First-principles data

According to RPBE, a Rh adatom on Ni(111) has a nearest Ni neighbor distance in the transition-state geometry of the most favorable hop of 2.33 Å, a height h at the TS of the most favorable hop, above the top atom of the clean surface of 1.84 Å, a net Bader charge at the saddle point of the lowest-energy hopping path of -0.13 e and an abs(m$_{s}$) of the adatom from Hirshfeld partitioning, saddle point of the lowest-barrier hop of 1.23 μ_B.